DFT results

We ran optB88-vdW//PBE0-D3(BJ) on the gas-phase reaction Al(CH3)Cl2 → AlCl + CH3Cl (remark: not checked against measurements) and found that its ΔH_298K of reaction is 271.9 kJ/mol. When the gas-phase reaction Al(OEt)3 + H2S → Al(OEt)2(SH) + EtOH is calculated with ωB97M-V//PBE0-D3(BJ) (remark: not checked against measurements), the ΔH_298K for the reaction is 24.0 kJ/mol, the Gibbs free energy of reaction at 298 K and 1 bar is 15 kJ/mol, the Gibbs free energy of reaction at 500 K and 1 bar is 7 kJ/mol and the Gibbs free energy of reaction at 700 K and 1 bar is -2 kJ/mol.